Simulation summary

alpha-cristobalite SiO₂ (101) surface, single silanol coverage 4.9 /nm², reaction O-SiH2(NEt2)* + OH → O-SiH2(OH)* + NEt2 (ligand's substitution by a radical; following O-H* + SiH2(NEt2)2 → O-SiH2(NEt2)* + HNEt2; the grafted Si is bonded to one O of the surface), 1.63 nm² cell by r2SCAN+rVV10 (remark: not checked against measurements; no saddle was found) -> activation barrier (from the start of the path) 0.00 eV, overall barrier (largest rise from any state to a later one, desorption included) 0.78 eV
(111) face of silicon with all top-layer atoms singly terminated by OH, etch step (*Si)3Si(OH) + HCl(g) → (*Si)2SiCl(OH) + *SiH (HCl breaking the Si-Si back bond), 1.15 nm² cell by r2SCAN+rVV10 (remark: this method missed its lab check on barriers; a higher saddle may lie on the way; a lower path may exist; the saddle covers only a later part of the step) -> activation barrier (from the adsorbed state) 1.44 eV, transition-state energy (relative to the separated reactants) 0.87 eV
NiCl₂(101̄4), ligand transfer Cl* + Ga(CH3)3 → CH3* + GaCl(CH3)2, which hands CH3 to a top Ni atom (originally bonded to 5 Cl), 1.44 nm² cell by HSE06-D3(BJ)//r2SCAN+rVV10 (remark: r2SCAN+rVV10 missed its lab check on barriers; a higher saddle may lie on the way; a lower path may exist; the saddle may be that of another motion) -> activation barrier (from the adsorbed state) 1.22 eV, transition-state energy (relative to the separated reactants) 0.44 eV, reverse barrier (from the adsorbed products) 0.02 eV
fluorinated (1̄11)-oriented slab of monoclinic HfO₂ with 18.3 × 10¹⁴ fluorine atoms per cm², ligand transfer F* + Al(CH3)3 → CH3* + AlF(CH3)2, which hands CH3 to a top Hf atom (originally bonded to 5 F and 3 O; already with 1 CH3 in place of as many F), 1.31 nm² cell by rev-vdW-DF2//r2SCAN+rVV10 (remark: r2SCAN+rVV10 missed its lab check on barriers; a higher saddle may lie on the way; a surface atom is also pulled from its site; the starting surface has a lower form; the surface is metastable, as it has a lower form) -> activation barrier (from the adsorbed state) 0.72 eV, transition-state energy (relative to the separated reactants) 0.08 eV, reverse barrier (from the adsorbed products) 1.52 eV
otherwise H-covered diamond(001)-2×1, reaction BH2* → BH* + H* (decomposition of an adsorbed fragment; the group's H moves to a surface C atom that is bonded to its site) at the two atoms of one dimer (C-BH2 and bare C), 1.01 nm² cell by HSE06-D3(BJ)//r2SCAN+rVV10 (remark: r2SCAN+rVV10 missed its lab check on barriers; the surface rearranged as it relaxed) -> activation barrier 1.04 eV
otherwise clean InAs(001)-β2(2×4), reaction C2H5* → H* + C2H4(g) (β-hydride elimination; the group's β H atom goes to a surface As atom that is bonded to its site) at a threefold atom at the trench's edge and the dimer atom that it bears (In-C2H5 and bare As), 2.96 nm² cell by r2SCAN+rVV10 (remark: not checked against measurements) -> activation barrier (from the start of the path) 1.37 eV, reverse barrier (from the adsorbed products) 0.52 eV
β-Si3N4(0001) with 6.0 NH2 and 6.0 NH per nm², reaction N-TaCl4* + N2H4 → N-TaCl3(NHNH2)* + HCl (co-reactant's ligand exchange; following N-H* + TaCl5 → N-TaCl4* + HCl; the grafted Ta is bonded to one N of the surface; one surface proton has also moved), 1.50 nm² cell by HSE06-D3(BJ)//r2SCAN+rVV10 (remark: r2SCAN+rVV10 missed its lab check on barriers; a higher saddle may lie on the way; other bonds change too) -> activation barrier (from the adsorbed state) 1.27 eV, transition-state energy (relative to the separated reactants) 0.36 eV, reverse barrier (from an intermediate) 0.46 eV
chlorine-passivated Si₀.₅Ge₀.₅(100)-2×1 surface with a single Cl bonded to every dimer atom, etch step (*GeCl)(*Si)2SiCl + HCl(g) → (*GeCl)(*Si)SiCl2 + *SiH (HCl breaking the Si-Si back bond), at the Si that starts bonded to Cl at 2.05, Si at 2.34, Si at 2.36 and Ge at 2.47 Å, whose 2.36 Å bond breaks, 1.22 nm² cell by RPBE//r2SCAN+rVV10 (remark: r2SCAN+rVV10 missed its lab check on barriers; one random arrangement of the alloy) -> activation barrier (from the adsorbed state) 2.18 eV, transition-state energy (relative to the separated reactants) 2.25 eV, reverse barrier 1.53 eV, overall barrier (largest rise from any state to a later one) 2.25 eV
(111)-oriented germanium in which every top surface atom carries one H atom, etch step (*Ge)SiH2(OH) + HCl(g) → *GeH + SiH2Cl(OH)(g) (HCl breaking the last Si-Ge back bond), 1.25 nm² cell by r2SCAN+rVV10 (remark: this method missed its lab check on barriers) -> activation barrier (from the adsorbed state) 1.28 eV, transition-state energy (relative to the separated reactants) 0.97 eV, reverse barrier (from the adsorbed products) 1.84 eV
otherwise uncovered (101̄0) surface of GaN, reaction N2H4(g) + C2H5* → N2H3* + C2H6(g) (exchange with a surface group; the molecule's H atom bonds to the surface group's C atom, and the rest of the molecule stays on the surface) at a surface Ga atom, a neighbouring N bears H, 1.32 nm² cell by r2SCAN+rVV10 (remark: not checked against measurements) -> activation barrier (from the adsorbed state) 2.04 eV, transition-state energy (relative to the separated reactants) -0.13 eV, reverse barrier (from the adsorbed products) 0.82 eV
CuCl(110), ligand transfer Cl* + BBr3 → Br* + BClBr2, which hands Br to a top Cu atom (originally bonded to 3 Cl), 1.60 nm² cell by RPBE//r2SCAN+rVV10 (remark: r2SCAN+rVV10 missed its lab check on barriers; the whole slab distorted, so it may not be the real surface) -> activation barrier (from the adsorbed state) 0.48 eV, transition-state energy (relative to the separated reactants) 0.89 eV, reverse barrier (from the adsorbed products) 0.06 eV
Ta(110) with 3.3 F per nm² on its terrace, etch step *TaF + *F → TaF2(g) (the Ta is an adatom, and takes F from the terrace), 1.23 nm² cell by RPBE//r2SCAN+rVV10 (remark: not checked against measurements; a higher saddle may lie on the way; its electronic state is in doubt) -> activation barrier 0.54 eV
hydroxylated ZrO₂(1̄11) of the monoclinic phase, with 4.5 bridging OH groups per nm², reaction O-H* + O-Zr(NEt2)3* → (O)2Zr(NEt2)2* + HNEt2 (later ligand exchange; following O-H* + Zr(NEt2)4 → O-Zr(NEt2)3* + HNEt2; the grafted Zr is bonded to two O of the surface), 1.33 nm² cell by HSE06-D3(BJ)//r2SCAN+rVV10 (remark: r2SCAN+rVV10 missed its lab check on barriers) -> activation barrier 1.08 eV, reverse barrier (from the adsorbed products) 0.36 eV
Cl/Ge(001)-(2×1), reaction SiH2Cl2(g) + Cl* → H* + SiHCl3(g) (exchange with a surface group; the two bonds swap partners) at a surface Sn atom next to Ge, 2.56 nm² cell by r2SCAN+rVV10 (remark: not checked against measurements) -> activation barrier (from the adsorbed state) 1.22 eV, transition-state energy (relative to the separated reactants) 0.94 eV, reverse barrier (from the adsorbed products) 1.41 eV, overall barrier (largest rise from any state to a later one, desorption included) 1.22 eV
amorphous Al3O3N, reaction Al-N + NH3 → Al-NH2 + H-N of one molecule with one Al-N bond, at one 1.88 Å bond picked for a low transition state and for a low product, with the attacked Al bonded to 4 O and 1 N, and the leaving N to 4 Al at angles of 89°, 109° and 110° to the bond by PBE0-D3(BJ) on r2SCAN+rVV10 geometries (remark: barely checked against measurements; a learned potential made the glass; other bonds change too; probably about 0.2 eV too low, to judge by coupled cluster on molecules; the search is unsure in glasses with a metal; includes the molecule's move from another atom, where it may react more easily; the attacked bond doesn't fully break) -> activation barrier (from the molecule's lowest state beside the bond) 0.94 eV
bare TiO₂(101) (anatase), reaction Ti(OiPr)4 → Ti(OiPr)3* + OiPr* (dissociative adsorption), 1.16 nm² cell by r2SCAN+rVV10 (remark: this method missed its lab check on barriers; a higher saddle may lie on the way; crowded by its periodic images; the saddle covers only a later part of the step) -> activation barrier (from the adsorbed state) 0.05 eV, transition-state energy (relative to the separated reactants) -2.54 eV, overall barrier (largest rise from any state to a later one) 0.05 eV
clean tungsten (110) surface, reaction SiH2* → SiH* + H* (further dissociation; following SiH4 → SiH3* + H* and then SiH3* → SiH2* + H*; the grafted Si is bonded to four W of the surface), 1.13 nm² cell by rev-vdW-DF2//r2SCAN+rVV10 (remark: not checked against measurements) -> activation barrier 0.03 eV, reverse barrier 0.41 eV
otherwise uncovered (101̄0) surface of AlN, reaction Al(CH3)3(g) + NH2* → NH(Al(CH3)2)* + CH4(g) (exchange with a surface group; the two bonds swap partners) at a surface Al atom, a neighbouring N bears H, 1.23 nm² cell by RPBE//r2SCAN+rVV10 (remark: not checked against measurements) -> activation barrier (from the adsorbed state) 1.51 eV, transition-state energy (relative to the separated reactants) 0.36 eV, reverse barrier (from the adsorbed products) 1.97 eV
otherwise uncovered (101̄0) surface of InN, reaction In(CH3)3(g) + NH2* → NH(In(CH3)2)* + CH4(g) (exchange with a surface group; the two bonds swap partners) at a surface In atom, a neighbouring N bears H, 1.61 nm² cell by rev-vdW-DF2//r2SCAN+rVV10 (remark: not checked against measurements; other bonds change too; the surface rearranged as it relaxed) -> activation barrier (from the start of the path) 1.60 eV, transition-state energy (relative to the separated reactants) -0.38 eV, reverse barrier (from the adsorbed products) 1.41 eV
hydroxylated α-Al₂O₃(0001), with 15.3 bridging OH per nm², reaction O-ZrCl3* + H2O → O-ZrCl2(OH)* + HCl (co-reactant's ligand exchange; following O-H* + ZrCl4 → O-ZrCl3* + HCl; the grafted Zr is bonded to one O and two OH of the surface), 1.37 nm² cell by RPBE//r2SCAN+rVV10 (remark: r2SCAN+rVV10 missed its lab check on barriers) -> activation barrier (largest rise from a minimum to a saddle) 0.65 eV, transition-state energy (relative to the separated reactants) 0.32 eV, reverse barrier (largest rise from a minimum to a saddle) 0.18 eV, overall barrier (largest rise from any state to a later one, desorption included) 0.65 eV
clean m-WO₃(001), etch step Br2(g) → Br (on 1 O) + Br (on 1 W) (Br2 breaking its Br-Br bond), 1.08 nm² cell by RPBE//r2SCAN+rVV10 (remark: not checked against measurements) -> activation barrier (from the adsorbed state) 1.92 eV, transition-state energy (relative to the separated reactants) 2.18 eV, reverse barrier 0.16 eV, overall barrier (largest rise from any state to a later one) 2.18 eV
glassy SnO₂, reaction Sn-O + CH3OH → Sn-OCH3 + H-O of one molecule with one Sn-O bond, at one 1.92 Å bond picked for a low transition state, with the attacked Sn bonded to 6 O, and the leaving O to 2 Sn at an angle of 140° to the bond by PBE0-D3(BJ) on r2SCAN+rVV10 geometries (remark: barely checked against measurements; a learned potential made the glass; other bonds change too; probably about 0.2 eV too low, to judge by coupled cluster on molecules; the search is unsure in glasses with a metal; includes the molecule's move from another atom, where it may react more easily; the attacked bond doesn't fully break) -> activation barrier (from the molecule's lowest state beside the bond) 0.77 eV
NH₂/OH/NH-terminated a-Si₂N₂O (1.7, 3.4 and 3.4 groups/nm², respectively), etch step (*N)(*O)2Si(NH2) + HCl(g) → (*N)(*O)SiCl(NH2) + *OH (HCl breaking the Si-O back bond), at the Si that starts bonded to O at 1.63, O at 1.64, N at 1.71 and N at 1.72 Å, whose 1.63 Å bond breaks, 1.18 nm² cell by r2SCAN+rVV10 (remark: this method missed its lab check on barriers; a higher saddle may lie on the way; a proton is already shared or passed in the adsorbed state; its edge-sharing tetrahedra may be unusually reactive; one patch of a glass that a learned potential made; one site of one small amorphous model; the saddle covers only a later part of the step; the surface is metastable, as it has a lower form) -> activation barrier (from the adsorbed state) 1.25 eV
LaF₃(0001), ligand transfer F* + SiFCl3 → Cl* + SiF2Cl2, which hands Cl to a top La atom (originally bonded to 9 F), 1.33 nm² cell by rev-vdW-DF2//r2SCAN+rVV10 (remark: r2SCAN+rVV10 missed its lab check on barriers; a lower path may exist; other bonds change too) -> activation barrier (from the adsorbed state) 0.39 eV, transition-state energy (relative to the separated reactants) -0.15 eV, reverse barrier (from the adsorbed products) 0.77 eV
bare Nb(110), reaction AlMe3 → AlMe2* + Me* (dissociative adsorption), 1.23 nm² cell by RPBE//r2SCAN+rVV10 (remark: r2SCAN+rVV10 missed its lab check on barriers) -> activation barrier (from the adsorbed state) 0.08 eV, transition-state energy (relative to the separated reactants) -0.48 eV, reverse barrier 0.55 eV
TiN(111), with a full layer of NH in the places of the next N, reaction N-H* + SiH(NMe2)3 → N-SiH(NMe2)2* + HNMe2 (first ligand exchange), 0.93 nm² cell by rev-vdW-DF2//r2SCAN+rVV10 (remark: r2SCAN+rVV10 missed its lab check on barriers) -> activation barrier (from the adsorbed state) 1.74 eV, transition-state energy (relative to the separated reactants) 1.14 eV, reverse barrier (from the adsorbed products) 1.99 eV, overall barrier (largest rise from any state to a later one, desorption included) 1.74 eV
glassy La₂Hf₂O₇, reaction La-O + NH3 → La-NH2 + H-O of one molecule with one La-O bond, at one 2.41 Å bond picked for a low transition state and for a low product, with the attacked La bonded to 6 O, and the leaving O to 1 Hf and 2 La at angles of 86° and 117° to the bond by rev-vdW-DF2 on r2SCAN+rVV10 geometries (remark: barely checked against measurements; a learned potential made the glass; other bonds change too; probably about 0.2 eV too low, to judge by coupled cluster on molecules; the search is unsure in glasses with a metal; next to no barrier is left with zero-point energy) -> activation barrier (from the molecule's lowest state beside the bond) 0.18 eV
MgF₂(110), ligand transfer F* + Sn(acac)2 → acac* + SnF(acac), which hands acac to a top Mg atom (originally bonded to 5 F), 1.58 nm² cell by HSE06-D3(BJ)//r2SCAN+rVV10 (remark: r2SCAN+rVV10 missed its lab check on barriers; a lower path may exist; crowded by its periodic images; the saddle may be that of another motion) -> activation barrier (from an intermediate) 0.89 eV, transition-state energy (relative to the separated reactants) -0.93 eV, reverse barrier (from an intermediate) 0.37 eV